α-cristobalite SiO2(101) with 4.9 single silanols per nm², band of the C-C stretch of CH bonded to two C and Ir (mixed with the scissor of CH2 bonded to two C; bend of CH bonded to two C and Ir; one mode per cell) at the reacting site after the step O-H* + Ir(MeCp)(chd) → O-Ir(chd)* + MeCpH (chd = 1,3-cyclohexadiene), 1.6 nm² cell
functional: rev-vdW-DF2
remark: not checked against measurements; the product may have lower forms
out-of-plane IR intensity per cell: 0.9 km/mol